Calculated properties

crystal; space group; method; result
C14H19N3O3; P-1; r2SCAN + SOC; "SOC-induced valence-band spin splitting 0.00 meV; coefficient α of the SOC-induced valence-band spin splitting 0.00 eV Å; conduction-band spin splitting Δ_c 0.00 meV; k-linear conduction-band spin-splitting coefficient 0.00 eV Å"
C10H10F4N3NbO; Cc; r2SCAN + SOC; "SOC-induced valence-band spin splitting 0.00 meV; conduction-band spin splitting Δ_c 0.00 meV"
MgTi2O2(PO4)2; P21/c; r2SCAN + SOC; "SOC-induced valence-band spin splitting 0.00 meV; coefficient α of the SOC-induced valence-band spin splitting 0.00 eV Å; conduction-band spin splitting Δ_c 0.00 meV; k-linear conduction-band spin-splitting coefficient 0.00 eV Å"
RbYPo2; R-3m; r2SCAN + SOC; "SOC-induced valence-band spin splitting 0.00 meV; coefficient α of the SOC-induced valence-band spin splitting 0.00 eV Å; conduction-band spin splitting Δ_c 0.00 meV; k-linear conduction-band spin-splitting coefficient 0.00 eV Å"